Simulation summary

| crystal | symmetry | case | theory | remark | result |
|---|---|---|---|---|---|
| Fe<sub>4</sub>Ir<sub>2</sub>GaSn | P-4m2 | - | optB86b-vdW | - | magnetic moment 1.26 μB per atom |
| Y<sub>2</sub>Zr<sub>2</sub>Se<sub>3</sub>S<sub>3</sub> | Pm | - | MACE-MPA-0 (machine-learned potential) | - | bulk modulus 27 GPa |
| D0a NbPt<sub>3</sub> | - | under biaxial strain of +1% in the (001) plane | DFT-LDA | - | density of states within about 0.2 eV of the Fermi level 0.608 states/eV per atom |
| W<sub>3</sub>ReMn<sub>8</sub> | P3m1 | - | OFR2 | - | density of states within about 0.4 eV of the Fermi level 1.139 states/eV per atom |
| Ge3Sn | Fm-3m | - | r2SCAN-L | - | density of states within about 0.2 eV of the Fermi level 0.615 states/eV per atom |
| AgAlS2 | Amm2 | - | DFT (PBEsol) | - | density of states within about 0.4 eV of the Fermi level 0.116 states/eV per atom |
| Co<sub>3</sub>Pt<sub>5</sub> | P4/mmm | - | DFT (PBEsol) | without LO-TO splitting | highest zone-center phonon 264 cm⁻¹ |
| C10H5F5Fe | P21/m | at 2 GPa | r2SCAN-L | - | computed band gap 2.87 eV |